DFT results

We ran r2SCAN+rVV10 shifted to the HSE06 gap on MnSbSe2I (C2/m) and found that its calculated offset of the absorption onset above the band gap is 0.34 eV, its lowest photon energy with direct absorption coefficient α_dir ≥ 10 μm⁻¹ is 2.54 eV, its direct optical absorption coefficient α at λ = 589 nm is 0.60 per μm and its ideal solar cell efficiency for a 0.5 μm thick absorber with direct absorption only is 16.4 %.